DFT results

We ran r2SCAN+rVV10 on Cu2Ga2Te3Se (C2) and found that its electrons per atom (filled shells, Cu 3d) is 9.8, its band centre from the valence band top (filled shells, Cu 3d) is -2.31 eV, its electrons per atom (filled shells, Ga 4s) is 1.2, its band centre from the valence band top (filled shells, Ga 4s) is -7.56 eV, its electrons per atom (filled shells, Ga 4p) is 1.8 and its electrons per atom (filled shells, Te 5s) is 1.7.

When tetragonal Y₅BS₄ (I4/m, no. 87) is calculated with HSE06, the calculated band gap is 0.00 eV.

We ran r²SCAN on Ti5NbGa4 (P4/mmm) and found that its magnetisation is 0.069 T and its spin polarisation at Fermi level is 7 %.

We ran r²SCAN on monoclinic ScZrCu₃ (C2/m, no. 12) and found that its plasma frequency is 2.28 eV, its rms Fermi velocity is 2.73 ×10⁵ m/s, its resistivity times mean free path is 27.0 ×10⁻¹⁶ Ω m², its lowest plasma frequency is 1.94 eV, its highest plasma frequency is 2.50 eV and its resistivity times mean free path along best axis is 22.0 ×10⁻¹⁶ Ω m².

We ran HSE06 on tetragonal AgCuF₄ (I4/mcm, no. 140) and found that its calculated least direct gap is 1.27 eV and its calculated band gap with spin-orbit coupling is 1.15 eV.

We ran r2SCAN+rVV10 on C12H10CoN4O6V2 (P-1) and found that its magnetic moment is 0.00 μB/atom.

We ran r2SCAN+rVV10 on orthorhombic C₁₂H₁₂GdNaO₁₂ (C222₁, no. 20) and found that its formation energy is -0.98 eV/atom.

We ran r²SCAN on tetragonal Ba₂Ca (I4/mmm, no. 139) and found that its volume is 59.1 Å³/atom.

We ran r²SCAN on tetragonal ordered LaIn₀.₈Al₀.₂ (P4/mmm, no. 123) and found that its wavelength (dip in reflectance) is 620 nm and its reflectance (dip in reflectance) is 56 %.

We ran r2SCAN+rVV10 on rhombohedral La₄P₃ (R3̄m, no. 166) and found that its interband ε2 (3 eV) is 8.7 and its interband ε2 (5 eV) is 6.3.

When tetragonal ScCu₅Sn₂ (P4/mmm, no. 123) is calculated with r²SCAN, the width of hyperbolic range is 0.00 eV and the mean interband ε2 from 800 to 2500 nm is 36.

When tetragonal HfZr₂AgN (P4/mmm, no. 123) is calculated with r²SCAN, the bulk modulus is 159 GPa.

When Ag3Ga5 (Imm2) is calculated with r²SCAN, the interband ε2 (3 eV) is 9.1 and the interband ε2 (5 eV) is 3.0.

When monoclinic Mg₂ZnAl₂ (C2/c, no. 15) is calculated with r²SCAN, the plasma frequency is 5.40 eV, the rms Fermi velocity is 8.42 ×10⁵ m/s, the resistivity times mean free path is 15.3 ×10⁻¹⁶ Ω m², the lowest plasma frequency is 4.54 eV, the highest plasma frequency is 6.21 eV and the resistivity times mean free path along best axis is 12.1 ×10⁻¹⁶ Ω m².

We ran r2SCAN+rVV10 on triclinic C₁₃H₁₇ClN₂O₃S (P1̄, no. 2) and found that its electrons per atom (filled shells, N 2p) is 3.4, its band centre from the valence band top (filled shells, N 2p) is -6.65 eV, its electrons per atom (filled shells, S 3p) is 4.4, its band centre from the valence band top (filled shells, S 3p) is -2.04 eV, its electrons per atom (filled shells, Cl 3p) is 5.2 and its band centre from the valence band top (filled shells, Cl 3p) is -3.51 eV.

We ran r²SCAN on Cr2Ru5Ir (Amm2) and found that its mean Bader charge (Cr) is 0.92 e, its mean Bader charge (Ru) is -0.22 e and its mean Bader charge (Ir) is -0.75 e.

When cubic TiMn₃Co₄ (Im3̄m, no. 229) is calculated with r²SCAN, the states at the Fermi level per eV per atom of its element (Ti 3d) is 0.15, the states at the Fermi level per eV per atom of its element (Mn 3d) is 0.49 and the states at the Fermi level per eV per atom of its element (Co 3d) is 0.37.

We ran r2SCAN+U on orthorhombic KNa₂CrO₄ (I222, no. 23) and found that its electron density of states mass is 4.1 m_e, its effective density of conduction states at 300 K is 2.1e+20 per cm³, its distance to the next conduction band of its spin is 0.83 eV, its hole mass is 14 m_e, its hole density of states mass is 13 m_e and its effective density of valence states at 300 K is 1.1e+21 per cm³.

When rhombohedral Pb₃VBr₈ (R3̄m, no. 166) is calculated with r2SCAN+U+rVV10, the nearest neighbours (V–Br) is 2.70 Å and the nearest neighbours (Pb–Br) is 3.00 Å.

When monoclinic LaAu₃Ga₂ (C2/m, no. 12) is calculated with r²SCAN, the volume is 20.7 Å³/atom.

We ran r²SCAN on trigonal ScMgAu₂Al₂ (P3̄m1, no. 164) and found that its states at the Fermi level is 0.37 per eV per atom.

We ran r²SCAN on tetragonal SrAu₃In₄ (P4/mmm, no. 123) and found that its mean Bader basin volume (Sr) is 20.5 Å³, its mean Bader basin volume (Au) is 28.5 Å³ and its mean Bader basin volume (In) is 22.3 Å³.

We ran r2SCAN+U+rVV10 on triclinic HgWCl₄ (P1̄, no. 2) and found that its calculated band gap is 2.41 eV.

When monoclinic CaHgF₅ (C2/c, no. 15) is calculated with r2SCAN shifted to the HSE06 gap, the refractive index at 589 nm (along c) is 0.82, the refractive index at 589 nm (perpendicular to the bc plane) is 1.05 and the refractive index at 589 nm (along b) is 2.28.

When tetragonal Ag₉Zn₂Sn (P4/mmm, no. 123) is calculated with r²SCAN, the interband ε2 (0.5 eV) is 105, the interband ε2 (0.75 eV) is 46, the interband ε2 (1 eV) is 33, the interband ε2 (1.25 eV) is 21, the interband ε2 (1.5 eV) is 15 and the interband ε2 (2 eV) is 5.9.

When tetragonal Ti₂MoCo (P4/mmm, no. 123) is calculated with r²SCAN, the nearest neighbours (Ti–Co) is 2.66 Å and the nearest neighbours (Ti–Mo) is 2.66 Å.

When orthorhombic InB₄O₇ (Pmn2₁, no. 31) is calculated with HSE06, the sizes of the largest moments within atomic spheres (In) is 0.19 μB.

When triclinic CdC₂O₂N₂H₆I₂ (P1̄, no. 2) is calculated with r2SCAN+rVV10, the elastic constant (C24) is -0.3 GPa, the elastic constant (C25) is -1.0 GPa, the elastic constant (C26) is -5.5 GPa, the elastic constant (C34) is -12.1 GPa, the elastic constant (C35) is -3.6 GPa and the elastic constant (C36) is -1.4 GPa.

When monoclinic CsCoZrSe₃ (P2₁/m, no. 11) is calculated with r2SCAN+rVV10 shifted to the HSE06 gap, the calculated onset above band gap is 0.17 eV, the onset of direct absorption at 10 per μm is 1.77 eV, the direct absorption at 589 nm is 9.4 per μm and the efficiency of an ideal solar cell 0.5 μm thick by direct absorption is 26.3 %.

We ran r²SCAN on TlCu(SeO4)2 (R-3) and found that its hole mass (in the ab plane) is 2.5 m_e and its hole mass (along c) is 6.9 m_e.

We ran r²SCAN on rhombohedral Na₄Sc₃PuS₈ (R3̄m, no. 166) and found that its formation energy is -1.98 eV/atom.

When Li2ZnS2 (P3m1) is calculated with r²SCAN, the nearest neighbours (Li–S) is 2.33 Å and the nearest neighbours (Zn–S) is 2.36 Å.